DFT results

Hg2PoTe (P4/mmm), +3% uniaxial strain along [110] by DFT-HSE06 → DOS within ~0.2 eV of E_F 0.479 states/eV per atom, average Fermi velocity 7.695 10⁵ m/s, σ_uniaxial (tensile > 0) 2.009 GPa
CaIrGaSn (Cmc21) by DFT-PBEsol → incompressibility 81 GPa
monoclinic Zr4Co4AlSn (C2/m) by r2SCAN-L → theoretical band gap E_g 0.00 eV
Pd3Al (Pm-3m) by DFT-PBEsol → single-crystal elastic constant C44 96.58 GPa, Voigt-Reuss-Hill Poisson ratio ν_VRH 0.351, longitudinal wave velocity of the polycrystalline aggregate 5.238 km/s, transverse sound velocity v_t of the polycrystalline aggregate 2.511 km/s, Debye temperature derived from elastic moduli 346.8 K